First-principles data

- Y2Si2O7 in the amorphous state, reaction Y-O + H2O → Y-OH + H-O of one molecule with one Y-O bond, at one 2.37 Å bond picked as typical, with the attacked Y bonded to 7 O, and the leaving O to 1 Si and 2 Y at angles of 87° and 129° to the bond, with the molecule beside it, before it reacts: r2SCAN+rVV10 (remark: a learned potential made the glass; other bonds change too) Bader charge on the attacked Y atom 2.30 e, Bader charge on the leaving O atom -1.55 e, Bader charge of the oxygen from the molecule -1.33 e, transferred-H Bader charge 0.65 e